crystal & space group & theory & density [g/cm³] & energy above competing phases [meV/atom] & measured \\
\hline
AgTe$_2$Tm & R3m & r2SCAN+rVV10 & 7.14 & 23 & AgTe2Tm (trigonal, CuScS2 type, P3m1): density 7.93 g/cm³ (X-ray) \\